First-principles data

formula; space group; method; calculated density [g cm⁻³]; nearest-neighbor distance averaged over all atoms [Å]; cell length a [Å]; lattice constant c [Å]; shortest Ti nearest-neighbor distance [Å]
Ti2CAs; #166; r²SCAN; 5.662; 2.291; 3.240; 17.68; 2.185